As measured, undoped ZnO (P63mc) has a band gap of 3.4 eV (298 K).
Task: estimate the DFT (LDA) result for the neutral O self-interstitial in sodalite-type ZnO (24-atom cell).
Answer: computed widest gap near the Fermi level 0.949 eV and computed gap between filled and empty levels 0.949 eV

Q: What does DFT-HSE06 give for a (11-20)-oriented surface of Nb4InB2P (P-6m2) (4.9 Å film) (remark: doubtful: it includes the strain energy of another functional's geometry)?
A: The surface energy is 2.80 J/m2.

Task: estimate the DFT-HSE06 result for Br substituting for O (site 1 of 6) in Bi2S3O12 (C2/c) (1 in 24).
Answer: computed gap between filled and empty levels 1.985 eV, net spin moment of the cell 1 μB and largest spin moment on one atom 0.330 μB

Task: estimate the DFT-HSE06 result for a neutral H interstitial defect in TiTa3O6 (R-3) (40-atom cell) (remark: doubtful: the k-mesh, or the interpolation on it, may be too coarse).
Answer: net spin moment of the cell 0.500 μB and largest spin moment on one atom 0.215 μB

Q: What does DFT-HSE06 give for Ti4CoAg (P4/mmm)?
A: The net magnetic moment is 0.09 μB/atom.

Q: What does DFT-PBEsol give for CuAg3Cd2Ge2S2Te6 (P1) (remark: doubtful: the gap is so narrow that the bands may be crossed or inverted)?
A: The computed band gap is 0.07 eV.

Q: What does DFT-r2SCAN give for a Cd-for-Ga substitution (site 2 of 3) in Ga6SbAs5 (P31m) (1 in 18)?
A: The lattice constant a is 7.033 Å, the lattice constant c is 6.702 Å, the mean distance from the doped site to its 4 nearest neighbours is 2.603 Å and the change in volume per atom is 1.034 %.

Task: estimate the DFT-r2SCAN result for ordered YHfZn1.75Cd0.25 (C2/m) (far pair).
Answer: shortest distance between the two Cd atoms 4.652 Å

Q: What does PBEsol+DMFT give for NiSbAs (Pmn21)?
A: The largest lasting moment of a d shell in the paramagnet is 0.059 μB, the largest instantaneous moment of a d shell is 1.003 μB and the mass enhancement of the quasiparticles is 1.110.

Task: estimate the r2SCAN+SOC result for a (100)-oriented surface of CdSn2Te3 (I4/mmm) (8.8 Å film).
Answer: ionization energy 4.64 eV

Q: What does DFT (LDA) give for a S-for-N substitution (next to 4 Al) in Ga4Al3N3P4 (Cm) (1 in 9) (remark: doubtful)?
A: The net spin moment of the cell is 0.000 μB and the largest spin moment on one atom is 0.000 μB.

Task: estimate the DFT (LDA) result for a two-dimensional structure of ordered Hf0.5Ti0.5Se2.
Answer: computed band gap 0.00 eV

Task: estimate the rev-vdW-DF2 result for a neutral Hf-on-Ti antisite (14-fold site) in HfTi4N (P-1) (36-atom cell).
Answer: density of states within about 0.4 eV of the Fermi level 0.941 states/eV per atom

Q: What does DFT-PBEsol give for Cu substituting for Ti in Ti2Rh (I4/mmm) (1 in 18)?
A: The density of states within about 0.4 eV of the Fermi level is 0.805 states/eV per atom.

Q: What does r2SCAN+D3(BJ)-ATM give for the (010) surface of Ba3Zn2P4 (C2/m) (8.6 Å film)?
A: The ionization energy is 2.75 eV.

Task: estimate the SOGGA result for a (001)-oriented surface of CaBi2O4 (C2/m) (12.2 Å film).
Answer: electron affinity 3.40 eV

Task: estimate the DFT-r2SCAN result for a (001)-oriented surface of LiRuO3 (P21/m) (14.2 Å film).
Answer: surface energy 0.92 J/m2

Q: What does DFT-PBEsol give for a (10-10)-oriented surface of Mg3Y3IrPt2 (P-62m) (6.3 Å film) (remark: doubtful)?
A: The density of states within about 0.2 eV of the Fermi level is 0.669 states/eV per atom.

Task: estimate the DFT-r2SCAN result for Cs4IrS2O2 (P-1).
Answer: transverse speed of sound in a polycrystal 1.181 km/s and elastic Debye temperature 127.0 K

Q: What does DFT-PBEsol give for a (010)-oriented surface of SrCa5S6 (C2/m) (12.1 Å film)?
A: The electron affinity is 2.62 eV.

Q: What does DFT-HSE06 give for Ga2SeSTe (Cc)?
A: The formation energy is -0.65 eV/atom.

Q: What does DFT-HSE06 give for a Pb-for-Ga substitution (site 1 of 2) in HgGa2Po4 (I-4) (1 in 10)?
A: The computed widest gap near the Fermi level is 0.488 eV and the computed gap between filled and empty levels is 0.000 eV.

Q: What does mBEEF give for a (100)-oriented surface of La5Ga2 (C2/c) (8.0 Å film)?
A: The density of states within about 0.2 eV of the Fermi level is 1.158 states/eV per atom.

Q: What does DFT-HSE06 give for a W-for-Mo substitution (next to 4 Mo, 1 Ta and 3 Ti) in Ti3TaMo8 (Immm) (1 in 24)?
A: The substitution energy is 0.16 eV.